LAK run on oxygen vacancy defect in an amorphous SiO2 capacitor with top and bottom TaN(001) electrodes and 4.0 more oxygen atoms per nm², distance to the outermost electrode plane 3.9 Å, interface 1, in am-SiO2, coordination 2 Si, sheet density 8.0×10¹³ cm⁻² (remark: one site in one model; in the electrode's N vacancy, the O ends in a void beside the site; not checked against measurements) finished: energy change on transferring O from this site to an interstitial site within the gate metal (negative if favorable) = 3.17 eV, energy change on transferring O from this site to a pre-existing N vacancy in the gate metal (negative if favorable) = 3.49 eV